Computed values

According to r2SCAN on r2SCAN+rVV10 geometries, a Si atom (in C4H13N2Si; bonded to H and 2 N, and to N of the surface) of the adsorbed product of the step N-SiH2(NEt2)* + NH2 → N-SiH(NH2)(NEt2)* + H (earlier: SiH2(NEt2)2 binds at N-H and loses NEt2 as HNEt2) on β-Si$_3$N$_4$(0001) (6.0 NH$_2$/nm², 6.0 NH/nm²) (θ = 0.67 nm⁻²) (remark: the product may have lower forms) has a Bader effective charge of silicon in the ground state of 2.99 e, a Bader charge of Si with the core hole (hole charge included) of 2.78 e and a ΔN$_{Bader}$ of the adsorbate (core-hole state minus ground state, overestimates charge transfer) of 0.31.
According to r2SCAN on r2SCAN+rVV10 geometries, a surface Si atom (bonded to H and 2 Si, and to C of the adsorbate; 1.4 Å below the adsorbate-free surface's top heavy atom) beside reacted HCHO (inserted into a surface Si-Si bond) on Si(100)-(2×1):H,OH with one of each on every dimer and all OH along the same edge of the row (θ = 0.85 nm⁻²) (remark: the surface is metastable, as it has a lower form; other products may be lower) has a Bader effective charge of silicon in the ground state of 1.26 e and a Bader charge of Si with the core hole (hole charge included) of -0.02 e.